NaTl2BiF6 (P21/c); r2SCAN; average atomic basin volume of sodium from Bader analysis: 7.9 Å^3; average atomic basin volume of thallium from Bader analysis: 29.0 Å^3; average atomic basin volume of bismuth from Bader analysis: 16.8 Å^3; average atomic basin volume of fluorine from Bader analysis: 16.0 Å^3
ikunolite (Bi4S3); r2SCAN+rVV10; ρλ along the worst axis: 306 ×10⁻¹⁶ Ω m²
Nb12O29(SeO4) (C2); r2SCAN; Se–O nearest-neighbor distance: 1.64 Å; Nb–O nearest-neighbor distance: 1.78 Å
Sr2YbReO6 (Fm-3m); r2SCAN; Yb atomic magnetic moment μ(Yb): -0.65 μ_B; Re atomic magnetic moment μ(Re): 0.76 μ_B; O atomic magnetic moment μ(O): 0.02 μ_B